First-principles data

SrCN₂ (space group Pnnm, no. 58); r2SCAN+rVV10; change of the mean refractive index with pressure: 7.81 10⁻³ per GPa; largest stress-optic coefficient: 62.8 per TPa; largest acousto-optic figure of merit for longitudinal sound: 11.93 10⁻¹⁵ s³/kg; largest Brillouin figure n⁷p²/ρv: 449.6 10⁻⁹ m² s/kg
sodium copper aluminum telluride (NaCuAl₂Te₄) (space group I-4, no. 82); r2SCAN+rVV10; change of the mean refractive index with pressure: 1.00 10⁻³ per GPa; largest stress-optic coefficient: 62.9 per TPa; largest acousto-optic figure of merit for longitudinal sound: 11.44 10⁻¹⁵ s³/kg; largest Brillouin figure n⁷p²/ρv: 113.4 10⁻⁹ m² s/kg
Tl5SrTiNbSe8 (space group P21); r2SCAN+rVV10; change of the mean refractive index with pressure: 115.79 10⁻³ per GPa; largest stress-optic coefficient: 55.81 per TPa; largest acousto-optic figure of merit for longitudinal sound: 608.32 10⁻¹⁵ s³/kg; largest Brillouin figure n⁷p²/ρv: 6149 10⁻⁹ m² s/kg
CaCN₂ (space group R-3m, no. 166); r2SCAN+rVV10; change of the mean refractive index with pressure: 6.00 10⁻³ per GPa; largest acousto-optic figure of merit for longitudinal sound: 2.47 10⁻¹⁵ s³/kg; largest Brillouin figure n⁷p²/ρv: 535.3 10⁻⁹ m² s/kg
Nd3In2Al3O12 (space group Ia-3d); r2SCAN meta-GGA; change of the mean refractive index with pressure: -0.33 10⁻³ per GPa; largest stress-optic coefficient: 2.67 per TPa; largest acousto-optic figure of merit for longitudinal sound: 0.21 10⁻¹⁵ s³/kg; largest Brillouin figure n⁷p²/ρv: 3.3 10⁻⁹ m² s/kg
Rb2TeS2 (space group Cmc21); r2SCAN+rVV10; change of the mean refractive index with pressure: 94.45 10⁻³ per GPa; largest stress-optic coefficient: 86.7 per TPa; largest acousto-optic figure of merit for longitudinal sound: 327.34 10⁻¹⁵ s³/kg; largest Brillouin figure n⁷p²/ρv: 8073.3 10⁻⁹ m² s/kg
lithium molybdenum oxide (Li₆MoO₆) (space group R-3, no. 148); r2SCAN meta-GGA; change of the mean refractive index with pressure: 6.18 10⁻³ per GPa; largest stress-optic coefficient: 4.28 per TPa; largest acousto-optic figure of merit for longitudinal sound: 2.05 10⁻¹⁵ s³/kg; largest Brillouin figure n⁷p²/ρv: 152.4 10⁻⁹ m² s/kg
Cd2PCl (space group I-42d); r2SCAN+rVV10; change of the mean refractive index with pressure: 9.36 10⁻³ per GPa; largest acousto-optic figure of merit for longitudinal sound: 10.79 10⁻¹⁵ s³/kg; largest Brillouin figure n⁷p²/ρv: 257.3 10⁻⁹ m² s/kg